Computed values

otherwise bare GaN(10$\bar{1}$0) with its in-plane lattice constants changed by −3.0%, reaction CH3* + H* → CH4(g) (recombinative desorption) at two bonded surface atoms (Ga-CH3 and N-H), in-plane supercell area 1.24 nm² | rev-vdW-DF2//r²SCAN+rVV10 (remark: not checked against measurements) | energy of reaction to the separated products 1.57 eV | ΔE(ads. products), pre-desorption reaction energy 1.37 eV | product desorption energy 0.19 eV
dissociative ionization of gaseous RuBr$_{2}$(CO)$_{3}$ to RuBr$_{2}$(CO)$_{2}$⁺ + CO + 2e⁻ by electron impact | ωB97M-V//ωB97X-D3(BJ) (remark: not checked against measurements; a ground state's spin is unsure) | thermochemical reaction threshold ΔE(0 K) 10.29 eV
the Al vacancy on Al-terminated C2/m CuAl(110), ideal cut, lowest-energy termination, cell with β = 125° | RPBE + transition-state theory with r²SCAN vibrations (remark: the same calculation in r2SCAN missed its lab check on pure metals' adatoms; a lower form of the defect may exist; this ideal face wouldn't be stable in equilibrium; the path runs obliquely to this direction) | log10 of the defect diffusivity along [1$\bar{1}$0] in cm²/s at 300 °C -7.5 | log10 of the surface diffusion coefficient for mass transport times layer thickness, δD_s in cm³/s, at 100 °C along [1$\bar{1}$0] for the stoichiometric crystal -21.6 | log10 of the surface diffusion coefficient for mass transport times layer thickness, δD_s in cm³/s, at 300 °C along [1$\bar{1}$0] for the stoichiometric crystal -17.3 | log10 of the surface diffusion coefficient for mass transport times layer thickness, δD_s in cm³/s, at 400 °C along [1$\bar{1}$0] for the stoichiometric crystal -16.2
bare Mo(110), reaction MoO2Br2 → MoO2Br* + Br* at a full inhibitor layer of acetylacetone (enol) (bound by Hacac → C5H7O2* + ½ H2; 3.3 per nm²), 1.54 nm² cell | r²SCAN+rVV10 (remark: not checked against measurements; the inhibitors move aside, over an unknown barrier) | reaction energy from the separated reactants to the adsorbed products -1.51 eV
Y$_{2}$Ni$_{2}$In (P4/mbm, #127), r²SCAN geometry | r2SCAN | average Fermi velocity 4.51 ×10⁵ m/s
Ga-Zn-O in the amorphous phase (Ga:Zn at. ratio 1:2), O atom (neighbours Ga at 1.85 Å (which has 4 O), Zn at 1.98 Å (4 O), Zn at 2.05 Å (3 O), Zn at 2.13 Å (3 O); 3.21 Å from the defect) at an O vacancy (charge +1; the missing O was bonded to 1 Ga and 3 Zn; nearest metals Zn at 2.0 Å, Zn at 2.1 Å, Zn at 2.3 Å, Zn at 3.0 Å and Ga at 3.0 Å) | LAK on r²SCAN geometries (remark: a learned potential made the glass; this form is never the stable one in HSE06) | s-orbital spin population in the atom's PAW sphere 0.005 electrons | atomic p spin population (PAW sphere) 0.058 electrons
non-crystalline InGaZnO$_{4}$ formed by cooling at 270 kelvin per picosecond, In atom (bonded to 5 O; to 6 O without the defect; 2.64 Å from the defect) at interstitial H (charge -1; as H on metal; nearest metals Ga at 1.5 Å, Zn at 2.5 Å, In at 2.6 Å, Zn at 2.9 Å and In at 3.3 Å) | r2SCAN (remark: not checked against measurements; a learned potential made the glass; usually not the lowest form at this charge; without the cell's charged background, about 0.2 eV higher per unit of positive charge; with the core hole its sign may differ) | In 1s BE shift (initial state only) vs. mean In BE of the defect-free film 0.03 eV | initial-state In 1s core-level binding energy shift relative to the same atom in the defect-free structure 0.07 eV
Ru (ruthenium metal) (P6$_{3}$/mmc, #194), freestanding 0.7-nm-thick (10$\bar{1}$0)-oriented thin film, 6 atomic layers thick, both surfaces Ru-terminated and cut 0.78 Å above the subsurface layer, top surface covered by an ordered O overlayer of 8.7 atoms nm⁻² | r2SCAN (remark: not checked against measurements; magnetic here, unlike the bulk, perhaps spuriously) | oxygen adsorption energy ΔE$_{ads}$ per adatom (referenced to ½ O$_{2}$, negative if favorable, without zero-point correction) -2.57 eV
an interstitial N2 molecule in amorphous In-Ga-Zn oxide (In:Ga:Zn = 4:2:3), at a site beside a void where it rests at charge 0 as an N2 molecule, with N bonded to no metal, and N bonded to no metal, Fermi level at the conduction band minimum, against N2 gas | HSE06 (relaxed in HSE06) (remark: a learned potential made the glass; not checked against measurements; without dispersion; one site in one model) | E$_{form}$, charge state 0 2.35 eV
otherwise hydrogen-terminated 4H-SiC(000$\bar{1}$) surface with steps one bilayer high, reaction SiHCl3(g) → SiHCl2* + Cl* (dissociative adsorption) at two neighbouring atoms of a step's edge (bare Si and bare Si), in-plane supercell area 2.62 nm² | rev-vdW-DF2//r²SCAN+rVV10 (remark: r2SCAN+rVV10 missed its lab check on barriers; a lower path may exist; a spin crossing wasn't calculated; a structure isn't fully relaxed; its electronic state is in doubt) | E$_{TS}$ − E(separated reactants) -0.30 eV
gas-phase bond fission of AsOI yielding AsO + I | ωB97M-V//ωB97X-D3(BJ) (remark: not checked against measurements) | bond dissociation energy at 0 K 2.05 eV
reaction Ir(acac)(CO)2* + O* → Ir(acac)(CO)* + CO2* on Ir(111), acac: acetylacetonate | r²SCAN+rVV10//rev-vdW-DF2 (remark: the same calculation in rev-vdW-DF2 missed its lab check; the saddle is only one stage's, and another may be higher; DFT didn't follow the whole path) | barrier height from the separately adsorbed reactants 1.59 eV
amorphous InGaZnO_x (In/Ga/Zn molar ratio 2/1/2), In atom (bonded to 5 O; 3.98 Å from the defect) at an O vacancy (charge 0; the missing O was bonded to 3 In; nearest metals In at 1.8 Å, In at 1.9 Å, In at 2.5 Å, In at 3.2 Å and Zn at 3.5 Å) | r2SCAN (remark: not checked against measurements; a learned potential made the glass; with the core hole its sign may differ) | In 1s BE shift (initial state only) vs. mean In BE of the defect-free film 0.16 eV | initial-state In 1s core-level binding energy shift relative to the same atom in the defect-free structure -0.13 eV
the gas-phase dissociation SnMe3(vinyl) → SnMe2(vinyl) + CH3 | ωB97M-V//ωB97X-D3(BJ) (remark: not checked against measurements) | bond dissociation energy at 0 K 2.97 eV
single interstitial Mo atom in a-Ga$_{2}$O$_{3}$, net charge 0, mean of per-cell minimum-energy sites | r2SCAN (remark: not checked against measurements; a learned potential made the glass; charge or spin leaves the guest in some cells) | E$_{sol}$ (ref. bulk Mo) 1.07 eV | solution energy referenced to the isolated Mo atom -4.54 eV
CuCl$_{2}$(001), reaction Cu(dmae)* + Cl* + Hdmae(g) → Cu(dmae)2* + HCl(g) (dmae = 2-dimethylaminoethoxide) at a top Cu atom (originally bonded to 4 Cl), 1.67 nm² slab cell | HSE06-D3(BJ)//r²SCAN+rVV10 (remark: not checked against measurements; a ligand is more a radical than an anion; a lower magnetic state may exist; a state may be metastable; its electronic state is in doubt) | reaction energy for uptake of the ligand 0.92 eV